Simulation summary

SiO$_2$ glass, reaction Si-O + H2S → Si-SH + H-O of one molecule with one Si-O bond, at one 1.64 Å bond picked for a low product, with the attacked Si bonded to 4 O, and the leaving O to 2 Si at an angle of 128° to the bond / PBE0-D3(BJ) on r2SCAN+rVV10 geometries (remark: a learned potential made the glass) / computed gap of the cell at Γ (before the molecule comes) 8.24 eV / computed gap of the cell at Γ (with the molecule beside it, before it reacts) 6.13 eV / computed gap of the cell at Γ (at the transition state) 7.40 eV / computed gap of the cell at Γ (in the product) 6.37 eV
amorphous SiOCN with 11% H (modelled as Si40O40N18C10H14), reaction Si-N + HF → Si-F + H-N of one molecule with one Si-N bond, at one 1.73 Å bond picked for a low transition state, with the attacked Si bonded to 2 O, 1 N and 1 C, and the leaving N to 3 Si at angles of 107° and 135° to the bond / r2SCAN+rVV10 (remark: the glass is a bond-switching model; the attacked bond doesn't fully break) / computed gap of the cell at Γ (in the product) 4.86 eV
InGaZnO$_4$ glass, reaction Zn-O + HF → Zn-F + H-O of one molecule with one Zn-O bond, at one 1.97 Å bond picked as typical, with the attacked Zn bonded to 5 O, and the leaving O to 1 Ga, 1 Zn and 1 In at angles of 99° and 126° to the bond / r2SCAN+rVV10 (remark: a learned potential made the glass) / computed gap of the cell at Γ (before the molecule comes) 1.32 eV
BPSG with an atomic ratio B:P:Si = 3:2:14 (modeled as Si$_{28}$B$_6$P$_4$O$_{75}$), reaction B-O + H2 → B-H + H-O of one molecule with one B-O bond, at one 1.36 Å bond picked for a low product, with the attacked B bonded to 3 O, and the leaving O to 1 B and 1 Si at an angle of 149° to the bond / PBE0-D3(BJ) on r2SCAN+rVV10 geometries (remark: the glass is a bond-switching model) / computed gap of the cell at Γ (before the molecule comes) 7.81 eV / computed gap of the cell at Γ (with the molecule beside it, before it reacts) 7.85 eV / computed gap of the cell at Γ (at the transition state) 7.75 eV / computed gap of the cell at Γ (in the product) 7.83 eV
a-SiCN:H (39 at.% H, Si$_{36}$N$_{22}$C$_{28}$H$_{54}$), reaction Si-N + HF → Si-F + H-N of one molecule with one Si-N bond, at one 1.76 Å bond picked for a low transition state, with the attacked Si bonded to 1 H, 1 N and 2 C, and the leaving N to 3 Si at angles of 106° and 117° to the bond / PBE0-D3(BJ) on r2SCAN+rVV10 geometries (remark: the glass is a bond-switching model; the highest of 2 saddles) / computed gap of the cell at Γ (at the transition state) 5.55 eV
organosilicate glass (SiCOH) with one methyl group to three Si (modelled as Si30C10O55H30), reaction Si-CH3 + HF → Si-F + CH4 of one molecule with one Si-CH3 bond, at one 1.84 Å bond picked as typical, with the attacked Si bonded to 3 O and 1 C, and the leaving C to 3 H and 1 Si at angles of 111°, 111° and 111° to the bond / r2SCAN+rVV10 (remark: the glass is a bond-switching model) / computed gap of the cell at Γ (before the molecule comes) 6.16 eV / computed gap of the cell at Γ (with the molecule beside it, before it reacts) 6.21 eV / computed gap of the cell at Γ (at the transition state) 6.11 eV / computed gap of the cell at Γ (in the product) 6.28 eV
amorphous Si$_{28}$B$_{24}$N$_{54}$C$_8$H$_{10}$ cell representing SiBCN with 8 at.% H, reaction Si-C + H2O → Si-OH + H-C of one molecule with one Si-C bond, at one 2.01 Å bond picked as typical, with the attacked Si bonded to 2 N and 2 C, and the leaving C to 4 Si at angles of 91°, 115° and 117° to the bond / PBE0-D3(BJ) on r2SCAN+rVV10 geometries (remark: the glass is a bond-switching model; this glass's gap and easiest reactions may be those of defects) / computed gap of the cell at Γ (before the molecule comes) 3.82 eV / computed gap of the cell at Γ (with the molecule beside it, before it reacts) 3.37 eV / computed gap of the cell at Γ (at the transition state) 3.35 eV / computed gap of the cell at Γ (in the product) 3.83 eV
Zr$_2$Al$_2$O$_7$ glass, reaction Zr-O + H2O → Zr-OH + H-O of one molecule with one Zr-O bond, at one 2.28 Å bond picked as typical, with the attacked Zr bonded to 8 O, and the leaving O to 2 Al and 2 Zr at angles of 99°, 102° and 135° to the bond / PBE0-D3(BJ) on r2SCAN+rVV10 geometries (remark: a learned potential made the glass; the attacked bond doesn't fully break) / computed gap of the cell at Γ (in the product) 5.90 eV
Si$_{44}$N$_{62}$H$_{26}$ supercell representing amorphous SiN:H with 20 at% H, reaction Si-H + HBr → Si-Br + H2 of one molecule with one Si-H bond, at one 1.48 Å bond picked as typical, with the attacked Si bonded to 2 H and 2 N, and the leaving H to 1 Si / r2SCAN+rVV10 (remark: the glass is a bond-switching model) / computed gap of the cell at Γ (before the molecule comes) 3.98 eV / computed gap of the cell at Γ (with the molecule beside it, before it reacts) 3.79 eV / computed gap of the cell at Γ (at the transition state) 3.59 eV / computed gap of the cell at Γ (in the product) 3.66 eV
HfSiO$_4$ glass, reaction Si-O + H2 → Si-H + H-O of one molecule with one Si-O bond, at one 1.61 Å bond picked as typical, with the attacked Si bonded to 4 O, and the leaving O to 2 Si at an angle of 136° to the bond / r2SCAN+rVV10 (remark: a learned potential made the glass) / computed gap of the cell at Γ (before the molecule comes) 4.76 eV / computed gap of the cell at Γ (with the molecule beside it, before it reacts) 4.76 eV
organosilicate glass (SiCOH) with CH3/Si = 1 (Si$_{22}$C$_{22}$O$_{33}$H$_{66}$ model), reaction Si-O + HF → Si-F + H-O of one molecule with one Si-O bond, at one 1.63 Å bond picked for a low transition state, with the attacked Si bonded to 3 O and 1 C, and the leaving O to 2 Si at an angle of 132° to the bond / r2SCAN+rVV10 (remark: the glass is a bond-switching model; the highest of 2 saddles; a higher saddle may lie on the way) / computed gap of the cell at Γ (at the transition state) 5.93 eV
amorphous SiO$_2$ (OH/Si = 1/6, modeled as Si$_{36}$O$_{75}$H$_6$), reaction Si-O + HCl → Si-Cl + H-O of one molecule with one Si-O bond, at one 1.6 Å bond picked as typical, with the attacked Si bonded to 4 O, and the leaving O to 2 Si at an angle of 150° to the bond / PBE0-D3(BJ) on r2SCAN+rVV10 geometries (remark: the glass is a bond-switching model) / computed gap of the cell at Γ (before the molecule comes) 8.26 eV / computed gap of the cell at Γ (with the molecule beside it, before it reacts) 7.75 eV / computed gap of the cell at Γ (at the transition state) 7.18 eV / computed gap of the cell at Γ (in the product) 8.10 eV
phosphosilicate glass with one P to eight Si (modelled as Si32P4O74), reaction P-O + H2O → P-OH + H-O of one molecule with one P-O bond, at one 1.58 Å bond picked for a low transition state and for a low product, with the attacked P bonded to 4 O, and the leaving O to 1 P and 1 Si at an angle of 147° to the bond / PBE0-D3(BJ) on r2SCAN+rVV10 geometries (remark: the glass is a bond-switching model) / computed gap of the cell at Γ (before the molecule comes) 7.85 eV / computed gap of the cell at Γ (with the molecule beside it, before it reacts) 7.67 eV / computed gap of the cell at Γ (in the product) 7.91 eV
amorphous silicon oxycarbide with 9% C and no H (modelled as Si42C10O64), reaction Si-O + HF → Si-F + H-O of one molecule with one Si-O bond, at one 1.61 Å bond picked as typical, with the attacked Si bonded to 4 O, and the leaving O to 2 Si at an angle of 122° to the bond / r2SCAN+rVV10 (remark: the glass is a bond-switching model; the attacked bond doesn't fully break) / computed gap of the cell at Γ (at the transition state) 5.05 eV / computed gap of the cell at Γ (in the product) 5.03 eV
Hf$_2$Si$_2$O$_5$N$_2$ glass, reaction Hf-N + NH3 → Hf-NH2 + H-N of one molecule with one Hf-N bond, at one 2.38 Å bond picked as typical, with the attacked Hf bonded to 4 O and 2 N, and the leaving N to 2 Si and 2 Hf at angles of 94°, 96° and 141° to the bond / PBE0-D3(BJ) on r2SCAN+rVV10 geometries (remark: a learned potential made the glass) / computed gap of the cell at Γ (before the molecule comes) 4.96 eV / computed gap of the cell at Γ (with the molecule beside it, before it reacts) 4.88 eV / computed gap of the cell at Γ (in the product) 4.95 eV
amorphous TiO2, reaction Ti-O + NH3 → Ti-NH2 + H-O of one molecule with one Ti-O bond, at one 1.92 Å bond picked as typical, with the attacked Ti bonded to 6 O, and the leaving O to 3 Ti at angles of 97° and 155° to the bond / PBE0-D3(BJ) on r2SCAN+rVV10 geometries (remark: a learned potential made the glass; the attacked bond doesn't fully break) / computed gap of the cell at Γ (at the transition state) 4.75 eV / computed gap of the cell at Γ (in the product) 4.78 eV